{"compound": "Sc₄C₃(110) [I4̄3d] with a BaTiO₃(010) [Amm2] overlayer", "method": "r2SCAN+rVV10", "separation work [J m-2]": 1.85, "interface dipole potential [eV]": -0.30}
{"compound": "BAs(110) [F4̄3m] with a NbAs(001) [I4₁md] overlayer", "method": "r2SCAN+rVV10", "remark": "this method failed a lab check: work of separation", "separation work [J m-2]": 1.40}
{"compound": "Cmcm HfGe2(001) on P3121 GeO2(10-10)", "method": "r2SCAN+rVV10", "remark": "this method failed a lab check: work of separation", "separation work [J m-2]": 1.07}
{"compound": "Au(111)/Mo₂C(101)", "method": "r2SCAN+rVV10", "ideal work of separation (W_sep) [J m-2]": 2.65, "interfacial work of adhesion (bounded above by 2γ of the metal) [J m-2]": 2.45, "equilibrium wetting angle θ_eq [deg]": 0}
{"compound": "CdS(110) [F4̄3m] with a CuS(0001) [P6₃/mmc] overlayer", "method": "r2SCAN+rVV10", "remark": "this method failed a lab check: work of separation", "separation work [J m-2]": 0.41}
{"compound": "SrCeN₂(101̄4) [R3̄m] with a NbP(001) [I4₁md] overlayer", "method": "r2SCAN+rVV10", "remark": "this method failed a lab check: work of separation", "separation work [J m-2]": 0.85}
{"compound": "Cr(110)/LiGaO₂(100)", "method": "r2SCAN+rVV10", "remark": "this method failed a lab check: a work of adhesion's change between two substrates", "ideal work of separation (W_sep) [J m-2]": 1.72, "interfacial work of adhesion (bounded above by 2γ of the metal) [J m-2]": 1.72, "equilibrium wetting angle θ_eq [deg]": 117}
{"compound": "TaO₂(100) [P4₂/mnm] with a Mo₂C(010) [Pbcn] overlayer", "method": "r2SCAN+rVV10", "separation work [J m-2]": 2.71, "shortest nearest-neighbour distance across the interface [Å]": 2.08, "Φ(Mo₂C) − Φ(TaO₂) [eV]": -0.18}
{"compound": "SrBi₂Ta₂O₉(100) [Cmc2₁] with a Hf₃Ge(100) [P4₂/n] overlayer", "method": "r2SCAN+rVV10", "remark": "this method failed a lab check: work of separation", "separation work [J m-2]": 5.00}
{"compound": "F-43m GaAs(100) on F-43m AlAs(100), fit 2", "method": "r2SCAN+rVV10", "separation work [J m-2]": 2.59}
{"compound": "ZnSe(110) [F4̄3m] with a SiTe₂(101̄0) [P3̄m1] overlayer", "method": "r2SCAN+rVV10", "remark": "this method failed a lab check: work of separation", "separation work [J m-2]": 0.13}
{"compound": "Pnnm CaBr2(110) on Pn-3m SiC2N4(110)", "method": "r2SCAN+rVV10", "separation work [J m-2]": 0.10, "shortest nearest-neighbour distance across the interface [Å]": 3.36, "interface dipole potential [eV]": 0.10}
{"compound": "Cu₂CdGeTe₄(001) [I4̄2m] with a Ba₂BiSbO₆(011̄2) [R3̄] overlayer", "method": "r2SCAN+rVV10", "separation work [J m-2]": 0.75, "interface dipole potential [eV]": -2.06}
{"compound": "Ce(111)/Mo₂C(101)", "method": "r2SCAN+rVV10", "remark": "this method failed its lab check", "ideal work of separation (W_sep) [J m-2]": 3.55, "interfacial work of adhesion (bounded above by 2γ of the metal) [J m-2]": 2.87, "equilibrium wetting angle θ_eq [deg]": 0}
{"compound": "R-3c LaAlO3(01-12) on Cmce Ta3I7(001)", "method": "r2SCAN+rVV10", "separation work [J m-2]": 0.27, "interface dipole potential [eV]": -0.86}
{"compound": "ZnSiAs₂(101) [I4̄2d] with a Sr₂In₂O₅(100) [Ima2] overlayer", "method": "r2SCAN+rVV10", "separation work [J m-2]": 1.16, "interface dipole potential [eV]": -1.50}
{"compound": "GaSb(100) [F4̄3m] with an AlSb(100) [F4̄3m] overlayer, lattice match 2", "method": "r2SCAN+rVV10", "separation work [J m-2]": 1.89, "interface dipole energy [eV]": 0.06}
{"compound": "SiO₂(011̄1) [P3₂21] with a ZnTe(110) [F4̄3m] overlayer", "method": "r2SCAN+rVV10", "separation work [J m-2]": 0.15, "shortest nearest-neighbour distance across the interface [Å]": 3.39, "interface dipole potential [eV]": 0.04}
{"compound": "CdSiAs₂(110) [I4̄2d] with a Cu₃NbSe₄(110) [P4̄3m] overlayer", "method": "r2SCAN+rVV10", "separation work [J m-2]": 0.64, "interface dipole potential [eV]": 1.46}
{"compound": "PbTe(100) [Fm3̄m] with a NbAs(001) [I4₁md] overlayer", "method": "r2SCAN+rVV10", "remark": "this method failed a lab check: work of separation", "separation work [J m-2]": 0.46}
{"compound": "P-3m1 Co2AlSi2(11-20) on P41212 SiO2(001)", "method": "r2SCAN+rVV10", "remark": "this method failed a lab check: work of separation", "separation work [J m-2]": 1.27}
{"compound": "Re(0001) on TiO2(110) (rutile structure)", "method": "r2SCAN+rVV10", "remark": "this method failed a lab check: a work of adhesion's change between two substrates", "ideal work of separation (W_sep) [J m-2]": 1.16, "interfacial work of adhesion (bounded above by 2γ of the metal) [J m-2]": 1.16, "equilibrium wetting angle θ_eq [deg]": 130}
{"compound": "Al₃Sc(111)/TiC(110)", "method": "r2SCAN+rVV10", "ideal work of separation (W_sep) [J m-2]": 3.56, "interfacial work of adhesion (bounded above by 2γ of the metal) [J m-2]": 2.99, "equilibrium wetting angle θ_eq [deg]": 0}
{"compound": "InGaO₃(0001) [P6₃/mmc] with a Si(111) [Fd3̄m] overlayer", "method": "r2SCAN+rVV10", "separation work [J m-2]": 2.06, "interface dipole potential [eV]": 0.10}
{"compound": "SiO₂(100) [I4̄2d] with a CuAl(112̄) [C2/m] overlayer", "method": "r2SCAN+rVV10", "remark": "this method failed a lab check: work of separation", "separation work [J m-2]": 1.04}
{"compound": "Cmc21 Si2N2O(100) on Pnma LaFeO3(110)", "method": "r2SCAN+rVV10", "separation work [J m-2]": 3.04}
{"compound": "NbP(001) [I4₁md] with an Ir₄Si₅(001) [P2₁/m] overlayer", "method": "r2SCAN+rVV10", "remark": "the work of separation and contact potential missed their lab checks", "separation work [J m-2]": 2.63, "Φ(Ir₄Si₅) − Φ(NbP) [eV]": 0.11}
{"compound": "GeO₂(101̄1) [P3₁21] with a KBr(100) [Fm3̄m] overlayer", "method": "r2SCAN+rVV10", "separation work [J m-2]": 0.21, "shortest nearest-neighbour distance across the interface [Å]": 2.72, "interface dipole potential [eV]": -0.17}
{"compound": "Pnnm CuSe2(101) on P-62m TaN(11-20)", "method": "r2SCAN+rVV10", "separation work [J m-2]": 0.49, "shortest nearest-neighbour distance across the interface [Å]": 2.93, "Φ(CuSe₂) − Φ(TaN) [eV]": 0.19}
{"compound": "C2/c MgGeO3(010) on Cc BiScO3(010)", "method": "r2SCAN+rVV10", "separation work [J m-2]": 0.95, "interface dipole potential [eV]": 1.35}
{"compound": "Pb₂ZrTiO₆(100) [I4mm] [perovskite (110)] with a Cu₂HgSiTe₄(110) [I4̄2m] overlayer", "method": "r2SCAN+rVV10", "separation work [J m-2]": 0.35, "interface dipole potential [eV]": 2.21}
{"compound": "Ga₂AsP(001) [P4̄m2] [zincblende (100)] with a GaAs(100) [F4̄3m] overlayer, lattice match 4", "method": "r2SCAN+rVV10", "separation work [J m-2]": 2.35, "interface dipole energy [eV]": -0.01}